compound, space group, system, method, remark, result
Sn2SSe3, Pm, "two-dimensional (2D) nanosheet, 1L", PBE+D3(BJ), doubtful, ionization energy 6.10 eV
In4Se3S, R3m, -, MACE-MPA-0+D3(BJ) (machine-learned potential), -, volume 29.4 Å³/atom
AlIn2As3, I-4m2, "(100) surface, 6.3 Å thin film", DFT (LDA), -, electron affinity 4.88 eV
ZrS2, P21/c, "(010) surface, 6.3 Å thin film", MACE-MPA-0 (machine-learned potential), -, surface energy 0.83 J/m2
AlIn2P2As, P3m1, "(11-20) surface, 8.3 Å thin film", RPBE, -, calculated smallest direct gap 1.543 eV
AlIn3Sc2N6, C2/m, -, PET-OMAD-S (machine-learned potential), -, bulk modulus 190 GPa
NbTiSi4, Pmma, "Ga incorporated on the Si sublattice (Ga_Si) (site 1 of 4), with 12.5% gallium", DFT-PBEsol, -, lattice constant a 3.608 Å; lattice constant b 3.539 Å; lattice constant c 13.56 Å; mean distance from the doped site to its 12 nearest neighbours 2.755 Å; change in volume per atom 1.034 %
Nb2Ta4AsPC4, Cm, -, DFT-r2SCAN, -, density 10.37 g/cm³; mean distance to the nearest neighbour 2.205 Å; lattice constant a 11.27 Å; lattice constant b 5.999 Å; lattice constant c 5.793 Å; β of the conventional cell 119.6 °
CaNi2As2, I4/mmm, "(100) surface, 4.1 Å film", PW91, -, work function 4.77 eV
Ge3Si5, P3m1, -, DFT (LDA), -, calculated gap between filled and empty levels 0.161 eV
AlInSc2N4, Pmm2, "neutral vacant In site (Va_In), supercell of 32 atoms", vdW-DF2, "doubtful: the moment doesn't fit the electron count, so bands are partly filled on this k-mesh", net spin moment of the cell 2.455 μB; largest spin moment on one atom 0.312 μB
B2 IrAl, -, "neutral Al-on-Ir antisite (Al_Ir), Ir-rich limit, 32-atom supercell", MACE-MPA-0 (machine-learned potential), -, formation energy 4.36 eV